DFT results

Within DFT (r2SCAN), AgNaAs2S4 (space group P1) is found to have a calculated least direct gap of 1.34 eV.

NbGaCa2O6 (space group R3) was studied in hybrid DFT (HSE06), where its calculated least direct gap equals 5.47 eV.

BaCsP (space group P4/nmm) was studied in r2SCAN+rVV10, where its calculated least direct gap equals 1.46 eV.

lead hafnate (PbHfO3) (space group R3m) was studied in DFT (r2SCAN), where its formation energy equals -2.8 eV/atom.

Within DFT (r2SCAN), michenerite (PdBiTe) is found to have a volume of 25 Å³/atom.

Within r2SCAN+rVV10, averaged at 300 K, silver tetraiodozincate (Ag2ZnI4) (space group Pmn2_1) is found to have a mean hole mass of 1.32 mₑ.

Within linear response in PBEsol, AlNaGe (space group P4/nmm) is found to have an electron-phonon coupling λ of 0.39.

Tl3SbS3 (space group R3m) was studied in DFT (r2SCAN), where its electronic permittivity equals 9.13.